| Crystal | Space group | System | Method | Remark | Result |
|---|---|---|---|---|---|
| Ag8 Ge1 | I4/mmm | (100) face, 8.6 Å thick layer | DFT (LDA) | doubtful: it includes the strain energy of another functional's geometry | surface formation energy 1.27 J m-2 |
| Cr1 In1 O2 | R-3m | (11-20) face, 9.0 Å thick layer | PBEsol+DMFT | - | largest lasting magnetic moment of any d shell in the paramagnetic regime 2.922 μB; max. instantaneous d moment 3.068 μB |
| F2 H2 O1 V2 | C2/c | - | DFT-HSE06 | - | total magnetic moment per atom 0.57 μ_B/atom |
| γ′-Pt3Al | - | gallium incorporated on the platinum sublattice (Ga(Pt)), on 1 of 24 sublattice sites | optPBE-vdW | - | mean density of states in a window of roughly ±0.4 eV centred on E_F 0.488 states/eV per atom |
| Ag1 Co2 Zn9 | P4/mmm | neutral cobalt on the zinc site (Co(Zn)) (site 1 of 4), 48-atom host supercell | DFT-r2SCAN | - | average outward movement of the atoms coordinating the defect site -0.055 angstrom; maximum host-atom displacement 0.112 angstrom |
| As2 Nb3 P1 | Imm2 | (010) face, 15.2 Å thick layer | GAM | doubtful: it includes the strain energy of another functional's geometry | surface formation energy 2.40 J m-2 |
| K2 Se4 Tl1 V1 | I-42m | (001) face, 11.4 Å thick layer | DFT-r2SCAN | - | electron affinity (EA) 4.40 eV |
| NaCuC2 | P4/mmm | (110) surface, 13.1 Å film | DFT-HSE06 | - | avg. NN distance r_NN 1.761 angstrom; slab thickness between the outermost nuclei 10.84 angstrom; shortest interatomic distance d_min 1.239 angstrom |
| rock salt tin telluride | - | sulfur incorporated on the tellurium sublattice (S(Te)), doped with 6.25% sulfur | DFT-HSE06 | doubtful: the cells may differ in a second way, such as a distortion that only some of them made, so their differences needn't come from the stated change | theoretical electronic gap between occupied and empty levels 0.255 eV |
| As1 I5 Pb4 | C2/m | (100) face, 9.6 Å thick layer | LAK | doubtful: it includes the strain energy of another functional's geometry | surface formation energy 0.09 J m-2 |
| Co3 In2 O8 | C2/m | neutral indium vacancy (V(In)), 26-atom host supercell | DFT-r2SCAN | - | average outward movement of the atoms coordinating the defect site 0.118 angstrom; maximum host-atom displacement 0.174 angstrom |
| Mg2 Pt1 Sr1 | R3m | indium incorporated on the magnesium sublattice (In(Mg)) (site 2 of 2), doped with 6.25% indium | rev-vdW-DF2 | - | mean density of states in a window of roughly ±0.4 eV centred on E_F 0.534 states/eV per atom |
| Mo1 Se2 Te4 W2 | P-6m2 | neutral selenium on the molybdenum site (Se(Mo)), 36-atom host supercell | rVV10 | doubtful | M_tot per cell 0.226 μB; maximum site-projected spin moment 0.095 μB |
| Ga2 La1 Pd2 Sc1 | - | (10-10) thin film, thickness ~12 Å, In replacing the outermost Ga atoms | DFT-PBEsol | - | avg. NN distance r_NN 2.700 angstrom; vertical height h between the lowest and highest atoms 10.93 angstrom; distance from a substituted site to the nearest host atom in the film 2.712 angstrom |
| Nb1 Pd12 Sc2 Ta1 | I4/mmm | - | MS1 | doubtful: it includes the strain energy of another functional's geometry | formation energy -0.73 eV per atom |
| Ca2 Cu2 Y1 | P4/mbm | cobalt incorporated on the copper sublattice (Co(Cu)), on 1 of 12 sublattice sites | DFT-r2SCAN | doubtful | substitution energy E_sub 1.05 eV |